DFT results

At the HSE level, the point defect Pᵢ in Na₃BP₂ [P2₁/c, no. 14] shows a (0/+) level relative to the valence band maximum of 0.45 eV, a (0/+) level's depth below the conduction band minimum of 2.16 eV, a (-/0) level relative to the valence band maximum of 1.20 eV and a (-/0) level's depth below the conduction band minimum of 1.40 eV. At the HSE level, the point defect V_Hg in Rb₂Hg₃S₄ [Ibam, no. 72] (Wyckoff position 8g (0, 0.34, 0.25)) (remark: further charges may be stable) shows a (2+/3+) level relative to the valence band maximum of 0.10 eV, a (2+/3+) level's depth below the conduction band minimum of 2.62 eV, a (0/2+) level relative to the valence band maximum of 1.06 eV, a (0/2+) level's depth below the conduction band minimum of 1.66 eV, a (2-/0) level relative to the valence band maximum of 1.51 eV and a (2-/0) level's depth below the conduction band minimum of 1.22 eV. According to r2SCAN+rVV10 with HSE06 band edges, the point defect O_As in Ba₂MgAs₂ [Cmc2₁, no. 36] (on the 4a site, fractional coordinates 0, 0.17, 0.71) has a (0/+) level relative to the valence band maximum of 1.26 eV and a (0/+) level's depth below the conduction band minimum of 0.20 eV. According to r2SCAN+rVV10 with HSE06 band edges, the point defect V_Sb in InSbS [C2/m, no. 12] has a (-/0) level relative to the valence band maximum of 0.53 eV, a (-/0) level's depth below the conduction band minimum of 0.88 eV, a (3-/-) level relative to the valence band maximum of 1.16 eV and a (3-/-) level's depth below the conduction band minimum of 0.25 eV. At the HSE level, the point defect V_Br in ordered MgBr₀.₅Cl₁.₅ [R3̄m, no. 166] (remark: further charges may be stable) shows a (0/+) level relative to the valence band maximum of 4.50 eV, a (0/+) level's depth below the conduction band minimum of 2.02 eV, a (-/0) level relative to the valence band maximum of 4.90 eV and a (-/0) level's depth below the conduction band minimum of 1.62 eV. At the HSE level, the point defect Sr_Ag in Ag₂VO₂(AsO₄) [P1̄, no. 2] (Wyck. 2i, x/a = 0.31, y/b = 0.6, z/c = 0.65) (remark: further charges may be stable) shows a (0/+) level relative to the valence band maximum of 1.98 eV and a (0/+) level's depth below the conduction band minimum of 0.92 eV. At the HSE level, Zn vacancy in CdZn3Te4 [P-43m] shows a (2-/-) level relative to the valence band maximum of 0.48 eV and a (2-/-) level's depth below the conduction band minimum of 1.56 eV. According to r2SCAN with HSE06 band edges, Si on B's site in ZnTi(BO3)2 [P21/c] (remark: further charges may be stable) has a (0/+) level relative to the valence band maximum of 3.34 eV and a (0/+) level's depth below the conduction band minimum of 1.05 eV. According to HSE, the point defect Se_Cd in ordered Cd₀.₅Zn₀.₅Se [Pmn2₁, no. 31] has a (+/2+) level relative to the valence band maximum of 0.15 eV, a (+/2+) level's depth below the conduction band minimum of 1.70 eV, a (0/+) level relative to the valence band maximum of 0.33 eV, a (0/+) level's depth below the conduction band minimum of 1.52 eV, a (2-/0) level relative to the valence band maximum of 1.67 eV and a (2-/0) level's depth below the conduction band minimum of 0.18 eV. At the r²SCAN level, As_Si-V_C in 4H-silicon carbide [P6₃mc, no. 186] (remark: at or just beyond a band edge in HSE06) shows a (2-/-) level relative to the valence band maximum of 2.50 eV. At the HSE level, the point defect V_Ca in Ca₂ThSi₈O₂₀ [I422, no. 97] (remark: further charges may be stable) shows a (2-/-) level relative to the valence band maximum of 1.74 eV and a (2-/-) level's depth below the conduction band minimum of 5.05 eV. At the r2SCAN+rVV10 with HSE06 band edges level, Sn on Bi's site in Ca2BiF [P21/c] (remark: further charges may be stable) shows a (-/0) level relative to the valence band maximum of 0.58 eV and a (-/0) level's depth below the conduction band minimum of 0.97 eV.